DFT results

GGA-PBEsol predicts that a neutral Se-on-S antisite (site 1 of 3) in CdBe4S3Se2 [R3m] (40-atom cell) has a mean radial displacement of the defect's first coordination shell (positive outward) of 0.077 Å and a maximum change in position of a host atom of 0.087 Å.
HSE06@PBE predicts that CdGeSe2 [R3m] has a computed energy band gap of 0.7 eV.
r²SCAN gives a 2D sheet of hexagonal silicon carbide (SiC) [P-6m2] (2 layers) (remark: doubtful) an ionization potential of 4.9 eV. As measured, SiC (cubic, F-43m) has an ionisation energy of 7 eV (photoemission threshold).
PBE+D3(BJ) predicts that trigonal Al8As7P [P3m1] (remark: doubtful: it includes the strain energy of another functional's geometry) has a ΔHf of -0.4 eV/atom.
vdW-DF-cx gives monoclinic VSnS4 [P2/m] a ΔHf of -0.8 eV/atom.
GGA-PBE predicts that the (100) surface of GaIn2PAs2 [I-4m2] (6.3 Å film) has an average distance from each atom to its closest neighbor of 2.547 Å, a film thickness t from the outermost nuclear positions of 4.771 Å and a shortest interatomic distance d_min of 2.491 Å.
HSE06+D3(BJ) gives P substituting for As in AlAs [I-4m2] (under +1.5% of biaxial strain in the (001) plane, 1 in 27) a computed max. energy gap near EF of 2.280 eV and a computed gap between the highest occupied and lowest unoccupied levels of 2.280 eV. Experiment gives undoped AlAs (F-43m) a band gap of 2.23 eV.
GGA-PBE gives orthorhombic CrNiTe2 [Imm2] a ΔHf of -0.1 eV/atom.
GGA-PBE gives a (110) slab of Heusler Co2MnGa (4.0 Å film) a net magnetic moment μ of 1.6 μ_B/atom.
revTPSS gives a (001) slab of karrooite (magnesium dititanate) [Cmcm] (5.0 Å film) (remark: doubtful: it includes the strain energy of another functional's geometry) a surface energy per unit area of 1.3 J m-2.
DFT-LDA predicts that cubic Cd3HgTe4 [Pm-3m] has a ΔHf of -0.2 eV/atom.
r²SCAN predicts that a (11-20) slab of rhombohedral B2NP [R3m] (7.2 Å film) has an electron affinity χ of 4.7 eV.